NiAlO5As (space group C2/c); r2SCAN+U; mass density 4.63 g/cm3; decomposition energy ΔEd (compound minus competing phases) 31 meV/atom